r²SCAN shifted to the HSE06 gap predicts that ScVO₈Se₂ [P2₁/c] has an onset of direct absorption at 1 per μm of 4.08 eV, a calculated onset above band gap of 0.13 eV, an onset of direct absorption at 10 per μm of 4.29 eV, a direct absorption at 589 nm of 0.00 per μm and an efficiency of an ideal solar cell 0.5 μm thick by direct absorption of 0.0 %. r²SCAN shifted to the HSE06 gap predicts that Ti₂In₂O₇ [C2/m] has an onset of direct absorption at 1 per μm of 4.96 eV, a calculated onset above band gap of 0.10 eV, an onset of direct absorption at 10 per μm of 5.09 eV, a direct absorption at 589 nm of 0.00 per μm and an efficiency of an ideal solar cell 0.5 μm thick by direct absorption of 0.0 %. r²SCAN+rVV10 shifted to the HSE06 gap gives ScLaBa₃S₆ [R-3c] an onset of direct absorption at 1 per μm of 3.04 eV, a calculated onset above band gap of 0.06 eV, an onset of direct absorption at 10 per μm of 3.21 eV, a direct absorption at 589 nm of 0.00 per μm and an efficiency of an ideal solar cell 0.5 μm thick by direct absorption of 4.0 %. r²SCAN+rVV10 shifted to the HSE06 gap gives Li₃FrTe₂ [C2/m] an onset of direct absorption at 1 per μm of 3.26 eV, a calculated onset above band gap of 0.10 eV, an onset of direct absorption at 10 per μm of 3.80 eV, a direct absorption at 589 nm of 0.00 per μm and an efficiency of an ideal solar cell 0.5 μm thick by direct absorption of 2.5 %. r²SCAN shifted to the HSE06 gap gives Bi3W2SbO12 [P1] an onset of direct absorption at 1 per μm of 3.66 eV, a calculated onset above band gap of 0.86 eV, an onset of direct absorption at 10 per μm of 4.01 eV, a direct absorption at 589 nm of 0.00 per μm and an efficiency of an ideal solar cell 0.5 μm thick by direct absorption of 1.2 %. r²SCAN+rVV10 shifted to the HSE06 gap predicts that C10H10FN2O2V [C2/c] has an onset of direct absorption at 1 per μm of 4.91 eV, a calculated onset above band gap of 0.04 eV, an onset of direct absorption at 10 per μm of 5.46 eV, a direct absorption at 589 nm of 0.00 per μm and an efficiency of an ideal solar cell 0.5 μm thick by direct absorption of 0.0 %. r²SCAN+rVV10 shifted to the HSE06 gap predicts that GaHSe [Cm] has an onset of direct absorption at 1 per μm of 3.16 eV, a calculated onset above band gap of 0.31 eV, an onset of direct absorption at 10 per μm of 3.72 eV, a direct absorption at 589 nm of 0.00 per μm and an efficiency of an ideal solar cell 0.5 μm thick by direct absorption of 3.5 %. r²SCAN+U shifted to the HSE06 gap predicts that VMgLi₂O₄ [P2/m] has an onset of direct absorption at 1 per μm of 3.41 eV, a calculated onset above band gap of 0.37 eV, an onset of direct absorption at 10 per μm of 4.78 eV, a direct absorption at 589 nm of 0.00 per μm and an efficiency of an ideal solar cell 0.5 μm thick by direct absorption of 1.2 %. r²SCAN+rVV10 shifted to the HSE06 gap gives C₁₆H₁₇NO₅ [P-1] an onset of direct absorption at 1 per μm of 4.25 eV, a calculated onset above band gap of 0.72 eV, an onset of direct absorption at 10 per μm of 4.98 eV, a direct absorption at 589 nm of 0.00 per μm and an efficiency of an ideal solar cell 0.5 μm thick by direct absorption of 0.1 %. r²SCAN+U shifted to the HSE06 gap gives USrRbO₄ [I4mm] an onset of direct absorption at 1 per μm of 5.21 eV, a calculated onset above band gap of 1.52 eV, an onset of direct absorption at 10 per μm of 5.62 eV, a direct absorption at 589 nm of 0.00 per μm and an efficiency of an ideal solar cell 0.5 μm thick by direct absorption of 0.0 %. r²SCAN+rVV10 shifted to the HSE06 gap predicts that InNaP₂S₆ [Fdd2] has an onset of direct absorption at 1 per μm of 3.67 eV, a calculated onset above band gap of 0.34 eV, an onset of direct absorption at 10 per μm of 4.32 eV, a direct absorption at 589 nm of 0.00 per μm and an efficiency of an ideal solar cell 0.5 μm thick by direct absorption of 0.7 %. r²SCAN+U shifted to the HSE06 gap predicts that Na2VF5 [C2/c] has an onset of direct absorption at 1 per μm of 6.30 eV, a calculated onset above band gap of 2.52 eV, an onset of direct absorption at 10 per μm of 7.51 eV, a direct absorption at 589 nm of 0.00 per μm and an efficiency of an ideal solar cell 0.5 μm thick by direct absorption of 0.1 %.